Simulation summary

hybrid DFT (HSE06) predicts that a Fᵢ-Fᵢ pair in c-indium oxide (charge -1, spin 1/2, about C1 symmetry, nucleus: In with 6 O at 2.12 to 2.26 Å, 2.26 Å from the atom with the most spin) (remark: the isotropic part lacks core polarization) has a ¹¹⁵In HFC tensor principal value closest to zero of -58.4 MHz, an A(¹¹⁵In) principal value (second largest in magnitude) of -59.0 MHz and a ¹¹⁵In hyperfine A-tensor eigenvalue with the largest absolute value of -64.8 MHz.
hybrid DFT (HSE06) gives N on O's site next to N on O's site in InGaZnO4 (P2/m) (Ga and Zn ordered in rows, charge +3, spin 1/2, on the O site with 2 Ga and 2 Zn at a mean 1.99 Å and the O site with 1 Ga and 3 In at a mean 2.15 Å, about Cs symmetry, nucleus: In with 5 O at 2.09 to 2.19 Å, 2.96 Å from the atom with the most spin, mean of 2 alike) (remark: the isotropic part lacks core polarization) a ¹¹⁵In HFC tensor principal value closest to zero of 4.18 MHz, an A(¹¹⁵In) principal value (second largest in magnitude) of 4.79 MHz and a ¹¹⁵In hyperfine A-tensor eigenvalue with the largest absolute value of 11.0 MHz.